{"compound": "W(110) with a terrace Br density of 3.5 per nm²", "system": "etch step *WBr + *Br → WBr2(g) (the W is an adatom, and takes Br from the terrace), 1.13 nm² cell", "method": "rev-vdW-DF2//r²SCAN+rVV10", "remark": "not checked against measurements; a higher saddle may lie on the way", "reverse reaction barrier with the products still adsorbed [eV]": 0.52}
{"compound": "a-HfO2 (6.7 OH/nm²)", "system": "reaction [C2H5O]* + HfCl4 → Cl* + [C2H5O]HfCl3 at a full inhibitor layer of ethanol (bound by EtOH + OH* → C2H5O* + H2O; 5.9 per nm²), 1.19 nm² cell, gas at 10 Pa", "method": "transition-state theory on HSE06-D3(BJ)//r²SCAN+rVV10", "remark": "not checked against measurements; in the adsorbed product the ligand only bridges to the surface; one patch of a glass that a learned potential made; with estimated vibrations", "−kB d ln k_des/d(1/T) of the gaseous product at 250 °C [eV]": 0.93, "log10 of the desorption rate constant of the gaseous product in s⁻¹ at 250 °C": 11.1}
{"compound": "the Σ83 (735)[11-2] symmetric tilt grain boundary in CsCl-type RhAl", "method": "r2SCAN", "site-to-nucleus distance of the largest interstitial site [Å]": 2.20}
{"compound": "gas-phase dissociative ionization e⁻ + Hf(NMe2)2(NEtMe) → Hf(NMe2)(NEtMe)⁺ (rearranged) + NMe2 + 2 e⁻", "method": "PBE0-D3(BJ)//ωB97X-D3(BJ)", "remark": "not checked against measurements", "Eth (thermochemical, 0 K) [eV]": 9.16}
{"compound": "boron nitride (BN)", "space_group": "F-43m, no. 216", "system": "nitrogen–boron divacancy (V_N–V_B), charge +2, spin 1, about C3v symmetry", "method": "r²SCAN on HSE06 geometries", "integrated spin density summed over all B sites [electrons]": -0.05, "integrated spin density summed over all N sites [electrons]": 2.05}
{"compound": "bare Mo(110) surface", "system": "reaction [C4H9O3P]H* + MoCl5 → [C4H9O3P]MoCl4* + HCl at a full inhibitor layer of butylphosphonic acid (bound by BuPO3H2 → PC4H10O3* + ½ H2; 5.9 per nm²), less one molecule per cell,, 1.54 nm² cell", "method": "rev-vdW-DF2//r²SCAN+rVV10", "remark": "not checked against measurements; the reference layer relaxed to a lower form", "E(separated products) − E(separated reactants) [eV]": 0.48}
{"compound": "4H-carborundum", "system": "substitutional Os on the Si site (Os_Si), on the hexagonal site of Si, net spin 0 μB at charge 0 and 1 μB at charge -1", "method": "HISS", "remark": "such values missed their lab check", "reorganization energy in charge state 0, from the optimized geometry of charge state -1 [eV]": 0.31, "Huang–Rhys S of the final charge state 0 after a vertical transition at the geometry of charge state -1": 3.6, "effective mode energy in charge state 0, one-dimensional 0/-1 configuration coordinate [meV]": 77, "reorganization energy in charge state -1, from the optimized geometry of charge state 0 [eV]": 0.29, "Huang–Rhys S of the final charge state -1 after a vertical transition at the geometry of charge state 0": 3.5, "effective mode energy in charge state -1, one-dimensional 0/-1 configuration coordinate [meV]": 75}
{"compound": "α-gallium mononitride", "system": "N on the Ga site (N_Ga), charge +2, atom: Ga with 3 N at 1.88 to 1.91 Å, 3.7 Å from the defect", "method": "PBEsol ΔSCF on r²SCAN geometries", "remark": "such values missed their lab check, which had only other elements", "Ga 2p core-level binding energy shift from the defect-free crystal [eV]": 1.33}
{"compound": "gas-phase reaction SiMeCl3 + HF → SiFCl3 + CH4", "method": "ωB97M-V//PBE0-D3(BJ)", "remark": "not checked against measurements; the barrier from the reactants' complex may be much higher", "enthalpy of activation at 298 K (one step, relative to separated reactants) [kJ/mol]": 165.6, "Δ‡G (one step, 298 K, 1 bar, from separated reactants) [kJ/mol]": 209, "Δ‡G (one step, 500 K, 1 bar, from separated reactants) [kJ/mol]": 240, "Δ‡G (one step, 700 K, 1 bar, from separated reactants) [kJ/mol]": 271}
{"compound": "a-In–Ga–Zn–O with cation ratio In:Ga:Zn = 1:3:2", "system": "metal with a share of the trapped electrons at an O vacancy (charge 0)", "method": "LAK on r²SCAN geometries", "remark": "such values missed their lab check, which had only other elements; a learned potential made the glass", "mean abs(C_Q) of ¹¹⁵In over 7 sites where the atom is In [MHz]": 286, "smallest ¹¹⁵In NMR quadrupolar coupling magnitude C_Q among 7 sites where the atom in question is indium [MHz]": 172, "upper end of the range of ¹¹⁵In C_Q magnitudes at 7 indium sites [MHz]": 389, "¹¹⁵In NQCC (C_Q) magnitude scatter (1σ, N = 7 In sites) [MHz]": 76}
{"compound": "formation of the SiFI⁺/Br⁻ ion pair in electron collisions with free SiFBrI molecules", "method": "ωB97M-V//ωB97X-D3(BJ)", "remark": "not checked against measurements", "Eth (thermochemical, 0 K) [eV]": 8.20}
{"compound": "bare, unpassivated NiSi(010) (space group No. 62, Pnma setting, b shortest)", "system": "C atom (bonded to H and 2 C, and to Si of the surface; one of 2 alike) of intact adsorbed NiCp2, coverage 0.89 per nm²", "method": "RPBE ΔSCF on r²SCAN+rVV10 geometries", "remark": "not checked against measurements; the thin slab distorts; the surface is metastable, as it has a lower form; partly dissociated, with a bond stretched by over 18%", "C 1s BE shift from C with 4 bonded H neighbors in CH4 vapor (WF of the adsorbate-free surface added) [eV]": -2.32}
{"compound": "HCOOH* dissociation to HCOO* + H* on C/Rh(111) with 4.0 C atoms/nm²", "system": "1.01 nm² cell", "method": "harmonic transition-state theory on RPBE//rev-vdW-DF2", "remark": "any barrier to entering the layer is left out", "log10 of the reactive sticking coefficient at 300 °C, neglecting site blocking by the layer": -8.4}
{"compound": "interstitial H in amorphous In-Ga-Zn oxide (In:Ga:Zn = 3:1:2)", "system": "mean over sites", "method": "HSE06", "remark": "a learned potential made the glass; not checked against measurements", "lowest single-hop barrier, charge +1, proton hopping to another O [eV]": 0.70}
{"compound": "gas-phase reaction W((CH3)3CN)2(N(CH3)2)2 → WH((CH3)3CN)2(N(CH3)2) + CH3NCH2", "method": "ωB97M(2)//PBE0-D3(BJ)", "remark": "not checked against measurements", "ΔHr(T = 298 K) [kJ/mol]": 157.6}
{"compound": "amorphous In-Ga-Zn oxide (In:Ga:Zn = 2:1:2)", "system": "In atom (bonded to 5 O; 3.92 Å from the defect) at an O vacancy holding one H (charge +1; as H on metal; the missing O was bonded to 3 In; nearest metals In at 2.1 Å, In at 2.1 Å, In at 2.6 Å, In at 3.3 Å and Zn at 3.5 Å)", "method": "r2SCAN", "remark": "not checked against measurements; a learned potential made the glass; without the cell's charged background, about 0.2 eV higher per unit of positive charge; with the core hole its sign may differ", "In 1s BE shift (initial state only) vs. mean In BE of the defect-free film [eV]": 0.32, "change in the atom's initial-state In 1s binding energy on introducing the defect [eV]": 0.03}
{"compound": "clean Si(111)-2×2 with adatoms", "system": "band of the Si-Cl stretch of Cl bonded to Si (2 modes per cell) at the reacting site after the step SiH2Cl2(g) → SiH2Cl* + Cl* (at an adatom and the nearest rest atom (bare Si and bare Si)), 1.5 nm² cell", "method": "r²SCAN+rVV10", "remark": "the product may have lower forms", "minimum harmonic wavenumber among the band's modes [1/cm]": 530, "upper end of the band's harmonic frequency range [1/cm]": 540, "harmonic vibrational frequency for an electric field normal to the surface [1/cm]": 539, "infrared absorption wavenumber (harmonic approx., in-plane field) [1/cm]": 530}
{"compound": "cleavage of the In–O bond by H2SO4 in water for the In(OH)2(H2O)-OIn(OH)2(H2O) cluster model of In2O3", "system": "3 further explicit waters, etchant at 1 mol/L, its parts already together, a path on which the metal first binds the new group", "method": "ωB97M-V/SMD//B3LYP-D4", "remark": "this method missed its lab check; the metal has fewer neighbors than in many solids, so may react far more easily than its film; the metal may hold too few waters; ωB97M-V's barriers on metals are below measured ones; forms with a further bridge, which can be much lower, were left out", "Δ‡G at 25 °C (greatest increase from the reactants or any preceding local minimum) [kJ/mol]": 60.9, "log10 of the per-bond transition state theory rate in s⁻¹ at 25 °C with 1 M preformed etchant complex": 2.1}
{"compound": "gas-phase ion-pair formation e⁻ + PH2Et → PH2⁻ + C2H5⁺ + e⁻", "method": "B2GP-PLYP-D3(BJ)//ωB97X-D3(BJ)", "remark": "not checked against measurements", "Eth (thermochemical, 0 K) [eV]": 9.83}
{"compound": "the aqueous conversion of [Bi(C2H3N3)(OH)(H2O)4]²⁺ (pentagonal pyramidal, singlet, ligand bound by 1 ring N, protonated at ring N) to [Bi(C2H3N3)(OH)(H2O)3]²⁺ (square pyramidal, singlet, ligand bound by 1 ring N, protonated at ring N)", "system": "balanced by liquid water; ligand, in any protonation state: 1,2,4-triazole", "method": "LC-ωPBE-D3(BJ)/SMD//B3LYP-D4 with no outer waters", "remark": "not checked against measurements", "standard Gibbs energy change (ΔG°, 25 °C) [kJ/mol]": -7.6}
{"compound": "initially unpassivated copper (100) surface with hydrogen adsorbed to an areal density of 3.9 atoms/nm²", "system": "removal of one surface atom as Cu(g), 1.01 nm² cell", "method": "rev-vdW-DF2//r²SCAN+rVV10", "remark": "not checked against measurements; an upper bound", "removal energy at the easiest site found, with any ligands taken from the surface [eV]": 3.79}
{"compound": "amorphous HfAl2O5", "system": "reaction Hf-O + H2O → Hf-OH + H-O of one molecule with one Hf-O bond, at one 2.23 Å bond picked as typical, with the attacked Hf bonded to 5 O, and the leaving O to 1 Al and 2 Hf at angles of 100° and 140° to the bond", "method": "rev-vdW-DF2 on r²SCAN+rVV10 geometries", "remark": "the same calculation in r2SCAN+rVV10 missed its lab check on reaction energies; a learned potential made the glass; other bonds change too; the search is unsure in glasses with a metal; the molecule falls apart with no barrier", "ΔE_rxn (vs. free molecule + empty glass, negative = favourable) [eV]": 0.37}
{"compound": "ligand dissociation step AlH2(Me-amd)(ad) → AlH2(ad) + Me-amd(ad) on the Al/Ni-terminated (110) face of NiAl", "system": "Me-amd: N,N'-dimethylacetamidinate", "method": "r²SCAN+rVV10//rev-vdW-DF2", "remark": "the same calculation in rev-vdW-DF2 missed its lab check", "forward activation barrier from the adsorbed reactant [eV]": 0.76, "ETS − E(gas-phase reactant) [eV]": -1.85}
{"compound": "product complex (PC) for the ligand exchange MoO2I2(g) + AlH(CH3)2(g) → MoH(O)2I(g) + Al(CH3)2I(g)", "system": "singlet", "method": "ωB97X-D3(BJ)", "molar entropy at 298 K and 1 bar referenced to the isolated reactants [J/(mol K)]": -175.9, "d(O–Al) of the additional bond between the reactants [Å]": 1.81, "Mayer bond index of the additional O–Al bond joining the two reactants": 0.72, "Hirshfeld fragment charge (first reactant) [e]": -0.03}
{"compound": "Mg/Si co-substituted wurtzite GaN with cation-site fractions of 25% Mg and 25% Si", "system": "stress-free, one quasi-random Ga24Mg12Si12N48 cell", "method": "r²SCAN+rVV10", "remark": "not checked against measurements", "static dielectric constant in the c-plane, strain-clamped": 9.35, "κ33 (static, fixed strain)": 10.21}
{"compound": "the gas-phase reaction RuCpEt(CO)2 + NH3 → RuEt(NH2)(CO)2 + CpH", "method": "transition-state theory on ωB97M(2)//ωB97M-V", "remark": "not checked against measurements; the saddle lies below the separated products; the barrier from the reactants' complex may be much higher", "log10 of the pseudo-first-order rate coefficient (s⁻¹) at 200 °C under 100 Pa of the co-reactant": -17.8, "log10 of the pseudo-first-order rate coefficient (s⁻¹) at 300 °C under 100 Pa of the co-reactant": -14.3, "log10 of the pseudo-first-order rate coefficient (s⁻¹) at 400 °C under 100 Pa of the co-reactant": -11.8}
{"compound": "hydroxylated monoclinic ZrO2(-111), with 4.5 bridging OH per nm²", "system": "reaction O-H* + O-Hf(NEtMe)3* → (O)2Hf(NEtMe)2* + HNEtMe (later ligand exchange; following O-H* + Hf(NEtMe)4 → O-Hf(NEtMe)3* + HNEtMe; the grafted Hf is bonded to two O of the surface), 1.33 nm² cell", "method": "r²SCAN+rVV10", "remark": "this method missed its lab check on barriers; other bonds change too", "effective energy barrier including the desorption step (largest climb from any state to any later state) [eV]": 1.48}
{"compound": "solid Mo(C5Me5)(NtBu)Cl2", "system": "molecular crystal, space group P212121, 4 formula units per primitive cell", "method": "r²SCAN-D4//rev-vdW-DF2", "remark": "the same calculation in rev-vdW-DF2 missed its lab check on differences between like compounds", "sublimation energy at 0 K without ZPE [kJ/mol]": 102.9, "sublimation enthalpy at 298 K from the static energy with a −2RT correction [kJ/mol]": 98.0, "D4 term of the sublimation energy excluding zero-point and thermal effects [kJ/mol]": 61.9}
{"compound": "the reaction SiHOH* → OH* + SiH* on Ru(10-11)", "method": "harmonic transition-state theory on r²SCAN+rVV10//rev-vdW-DF2", "remark": "the same calculation in rev-vdW-DF2 missed its lab check on barriers", "lg(k_fwd/s⁻¹) at 200 °C": 3.9, "lg(k_fwd/s⁻¹) at 300 °C": 5.3, "lg(k_fwd/s⁻¹) at 400 °C": 6.3, "log₁₀(k_−1/s⁻¹), reverse step, per site with θ = 1 for each reacting adsorbate, T = 300 °C": 4.8}
{"compound": "one extra H2O molecule (intact or dissociated into two OH groups) in amorphous In-Ga-Zn-O (In:Ga:Zn = 1:1:2)", "system": "at a site beside a void where it rests at charge 0 as two hydroxyls, with O bonded to Zn at 1.94 Å, Zn at 2.00 Å, In at 2.35 Å, and O bonded to Zn at 2.05 Å, In at 2.21 Å", "method": "HSE06", "remark": "a learned potential made the glass; not checked against measurements, and a related check on crystals missed; one site in one model; includes a lasting rearrangement of the glass", "energy difference ΔE (two hydroxyls minus intact molecule) [eV]": -0.97}
{"compound": "polar orthorhombic (Pca21) HfO2 with Ta on 12.5% of the cation sites and N on 6.25% of the anion sites", "system": "stress-free, one quasi-random Hf28Ta4O60N4 cell, single domain, axis 1 the long one and 3 along the polarization as counted from fluorite", "method": "LDA", "remark": "not checked against measurements", "piezoelectric strain coefficient d33 [pm/V]": -1.7, "piezoelectric strain coefficient d31 [pm/V]": -2.0, "piezoelectric strain coefficient d32 [pm/V]": -1.8, "piezoelectric strain coefficient d15 [pm/V]": -2.4, "piezoelectric strain coefficient d24 [pm/V]": 7.8, "substrate-clamped piezoelectric response d33,f along c [pm/V]": -2.96}
{"compound": "2H-tungsten(IV) sulfide", "system": "substitutional Er on the W site (Er_W)", "method": "HSE06 + a hydrogenic model with r²SCAN's band mass", "remark": "the carriers may be the host's own; not checked against measurements; 4f levels left out", "acceptor ionization energy (-/0) [eV]": 0.09, "(-/0) acceptor level below the conduction band [eV]": 1.50}